| Crystal | Space group | Functional | Bulk modulus [GPa] |
|---|---|---|---|
| rhombohedral Ga7Te10 | R32, No. 155 | r2SCAN+rVV10 | 25 |
| triclinic Pt13B2 | P-1, No. 2 | r²SCAN | 235 |
| monoclinic CoDy3Ge3 | C2/m, No. 12 | r²SCAN | 91 |
| Cd3(AsO4)2 | P21/c | r2SCAN+rVV10 | 58 |
| hexagonal GaHf3C2 | P63/mmc, No. 194 | r²SCAN | 170 |
| rhombohedral RuNi3Si4 | R3, No. 146 | r²SCAN | 223 |
| Ti6VGa5 | P2/m | r²SCAN | 119 |
| tetragonal AlLi2BO4 | I-4, No. 82 | r²SCAN | 128 |
| orthorhombic Bi2In2Sc5 | Cmce, No. 64 | r²SCAN | 68 |
| tetragonal V2LiF6 | P42/mnm, No. 136 | r²SCAN | 90 |
| Mg7FeSi4O16 | P-1 | r2SCAN+U | 133 |
| tetragonal Zr3Si2 | P4/mbm, No. 127 | r²SCAN | 137 |
| triclinic PdNi7Si8 | P-1, No. 2 | r²SCAN | 178 |
| orthorhombic Zn2BaO3 | Pna21, No. 33 | r²SCAN | 91 |
| orthorhombic AlRh2Sc6 | Immm, No. 71 | r²SCAN | 83 |
| tetragonal Ti2SiAsTe2 | P-4m2, No. 115 | r²SCAN | 40 |
| orthorhombic Ag2Sr | Imma, No. 74 | r²SCAN | 46 |
| C4H2O3 | P212121 | r2SCAN+rVV10 | 12 |
| orthorhombic MoV2 | Fmmm, No. 69 | r²SCAN | 220 |
| hexagonal Rh3Ni3MgP4 | P-6m2, No. 187 | GGA-PBEsol | 212 |
| tetragonal PtFe2 | I4/mmm, No. 139 | r²SCAN | 195 |
| Y3GeN2 | P63/mmc | LDA | 133 |
| double perovskite MnNiTb2O6 | - | r2SCAN+U | 196 |
| triclinic VHf15O32 | P1, No. 1 | r²SCAN | 198 |
| ScAlB4 | P6/mmm | r2SCAN+rVV10 | 199 |
| Ba3TlN | C2/m | r²SCAN | 19 |
| Ti4NiAg | P4/mmm | r²SCAN | 131 |
| hexagonal TaZr2B6 | P6/mmm, No. 191 | r²SCAN | 265 |
| orthorhombic Bi3GeS6 | Cmc21, No. 36 | r2SCAN+rVV10 | 53 |
| ScAlN2 | Pmc21 | r²SCAN | 159 |
| monoclinic Cd3K2GeP4 | Cm, No. 8 | r²SCAN | 38 |
| hexagonal Ru3Hf3GeSb2 | P-62m, No. 189 | r²SCAN | 184 |